Simulation summary

Cd₃Hg₂Zn₃S₈ in P3m1, #156, uniaxial strain ε = -1.5% along [0001] / r2SCANh / theoretical minimum vertical band gap: 1.633 eV
HfSeCl2 in R3m / RS-DDH / theoretical E_gap: 2.21 eV